compound & symmetry & system & method & result \\
\hline
Li$_{11}$Co$_2$N$_7$ & C2, #5 & spin-restricted & r2SCAN meta-GGA & mass density 2.57 g/cm3; cohesive energy E$_c$ 3.34 eV atom⁻¹ \\
Cs2GeF6 & Fm-3m & - & r2SCAN+rVV10, fully quasi-harmonic & α$_V$/3 at room temperature (r2SCAN, full QHA) 69.2 ppm/°C \\